bare α-Al$_2$O$_3$ (0001) slab, recoil ejection of Al from the surface, kick 50° from the outward normal at a random open azimuth to the Al atom, which has 3 Al-O bonds to the surface and is outermost, 1.37 nm² cell at 0 K, one trajectory after a recoil of 24.06 eV by r2SCAN molecular dynamics -> gain in potential energy (at 57.26 fs) 15.11 eV, gain in potential energy (at 70.93 fs) 15.18 eV
amorphous HfO2 with 6.7 OH per nm², recoil ejection of Hf(OH) from the surface, kick along the outward normal to the group Hf(OH) as a whole, which has 6 Hf-O bonds to the surface and whose Hf lies 2.22 Å below the highest atom, 1.19 nm² cell at 0 K, one trajectory after a recoil of 14.71 eV by r2SCAN molecular dynamics (remark: may be off, as the trajectory didn't conserve energy well; a learned potential made the glass) -> gain in potential energy (at 14.8 fs) 1.61 eV, gain in potential energy (at 28.3 fs) 2.94 eV, gain in potential energy (at 46.3 fs) 4.12 eV, gain in potential energy (at 64.3 fs) 6.22 eV, gain in potential energy (at 85.3 fs) 7.54 eV, gain in potential energy (at 112.3 fs) 8.07 eV
bare MgO(100) surface, one impact of a neutral 50 eV Ar atom, incident along the normal, aimed at a point 0.1 Å from the middle of the widest gap between the top atoms, on a line that passes 1.40 Å from O at the top and 1.45 Å from Mg at the top, slab at 0 K, depths below the host's highest atom, negative above it by r2SCAN molecular dynamics (remark: the total energy wasn't well conserved; one trajectory, not a mean) -> gain in potential energy (at 22.9 fs) 20.10 eV, gain in potential energy (at 30 fs) 16.06 eV, gain in potential energy (at 109.2 fs) 33.07 eV, gain in potential energy (at 213.6 fs) 28.14 eV, gain in potential energy (at 360.5 fs) 21.94 eV, gain in potential energy (at 486.5 fs) 19.98 eV
p(2×2)-reconstructed Si(100) slab (initially adsorbate-free, tilted dimers) with Cl added at a surface density of 13.5 nm⁻², recoil ejection of SiCl3 from the surface, kick along the outward normal to the group SiCl3 as a whole, which has 1 Si-Si bond to the surface and whose Si lies 1.88 Å below the highest atom, 1.18 nm² cell at 0 K, one trajectory after a recoil of 3.445 eV by r2SCAN molecular dynamics (remark: may be off, as the trajectory didn't conserve energy well) -> gain in potential energy (at 23.68 fs) 0.39 eV, gain in potential energy (at 51.5 fs) 1.07 eV, gain in potential energy (at 83.3 fs) 1.69 eV, gain in potential energy (at 131 fs) 2.11 eV, gain in potential energy (at 270.11 fs) 2.52 eV, gain in potential energy (at 373.45 fs) 2.58 eV